{"formula": "Ca3Ag2Zn", "sg": "Cmmm", "xc": "DFT (r2SCAN)", "compression modulus [GPa]": 39}
{"formula": "C15H13F", "sg": "Cc", "xc": "r²SCAN+rVV10", "compression modulus [GPa]": 12}
{"formula": "Ag1 F6 In1 Na2", "sg": "R3", "xc": "DFT (r2SCAN)", "compression modulus [GPa]": 47}
{"formula": "C2 Dy1 Ni1", "sg": "Amm2", "xc": "DFT (r2SCAN)", "compression modulus [GPa]": 171}